Computed values

r2SCAN+rVV10 gives Cd1 Cu2 S2 Si1 Te2 (No. 5) an E$_{f}$ of -0.39 eV atom⁻¹.
r2SCAN meta-GGA gives α-gallium orthophosphate an E$_{f}$ of -2.31 eV atom⁻¹. Experiment gives it a formation enthalpy of -1413 kJ/mol, or -2.441 eV/atom (trigonal).